When Zr at the Al position paired with an Al vacancy in w-AlN (charge +1, spin 3/2, about Cs symmetry, nucleus: N with 2 Al at 1.84 to 1.85 Å and 1 Zr at 1.96 Å, 3.27 Å from the atom with the most spin) is calculated with HSE06 (remark: the ground state is unsure), the ¹⁴N isotropic hyperfine coupling constant is 5.50 MHz, the dipolar hyperfine coupling T of ¹⁴N (A∥ = A_iso + 2T) is 2.25 MHz, the net spin within the atom's Voronoi cell is 0.145 electrons, the s-orbital spin population in the atom's PAW sphere is 0.007 electrons and the spin-up minus spin-down p occupation in the atom's PAW sphere is 0.102 electrons.